DFT results

At the r2SCAN+rVV10 level, In_2 on single-layer MoTe2 (most stable isomer lying flat on the surface) shows a min. d(In–In), intracluster of 3.28 angstrom, a d_min to surface Te of 3.04 angstrom, a q_B(cluster) of 0.66 e, a net spin magnetization of the cluster by Hirshfeld partitioning of 0.7 μB and an adhesion energy from a single-point free-cluster reference at the supported geometry (positive if bound) of 1.48 eV.